DFT results

ordered ZnS0.5Se0.5 (Cm, monoclinic), Cm order with 61% unlike pairs | HSE (remark: doubtful: it includes the strain energy of another functional's geometry) | total energy minus that of the Cm configuration in which 44% of pairs are unlike -2.901 meV atom⁻¹
Ba4Hg2AsP3 (P1, triclinic), P1 order with 44% unlike pairs | DFT-LDA (remark: doubtful: it includes the strain energy of another functional's geometry) | total energy minus that of the Cm configuration in which 44% of pairs are unlike 5.149 meV atom⁻¹
Ga2AlN3 (Cm, monoclinic), Cm order with 50% unlike pairs | GGA-PBEsol | total energy minus that of the Cm configuration in which 44% of pairs are unlike -1.599 meV atom⁻¹
B2SbAs (Cm), Cm order with 50% unlike pairs | HSE | total energy minus that of the Cm configuration in which 44% of pairs are unlike -5.654 meV atom⁻¹